Task: estimate the r²SCAN+rVV10 result for an inhibitor layer of dichlorodimethylsilane (bound by SiMe2Cl2 + H* → SiC2H6Cl* + HCl) on a-HfO<sub>2</sub> (6.7 OH/nm²) (1.19 nm² surface unit cell, packing density 0.8 molecules/nm²) (remark: one patch of a glass that a learned potential made).
Answer: surface coverage θ from the molecules' van der Waals radii 0.24, maximum pinhole diameter 9.0 Å and mean height of the topmost atoms of the molecules above the surface 3.8 Å

Task: estimate the r²SCAN+rVV10 result for the reaction [C6H5S]* + Mo(CO)6 → [C6H5S]Mo(CO)5* + CO at a full inhibitor layer of benzenethiol (bound by PhSH → C6H5S* + ½ H2; 2.8 per nm²) on TiN(100) (clean surface) (1.78 nm² supercell) (remark: not checked against measurements; an unconfirmed saddle).
Answer: E<sub>TS</sub> relative to the separated reactants 0.65 eV

Q: What does ωB97M-V//r²SCAN+rVV10 give for Mo(CO)6 adsorbed on a full inhibitor layer of octylphosphonic acid (bound by OctPO3H2 + OH* → PC8H18O3* + H2O; 4.1 per nm²), less one molecule per cell, on amorphous SiO2 with 4.1 OH per nm² (1.45 nm² cell) (remark: not checked against measurements; one patch of a glass that a learned potential made; the reference layer relaxed to a lower form; the slab has a lower form)?
A: The molecular adsorption energy (negative if bound) is -0.54 eV.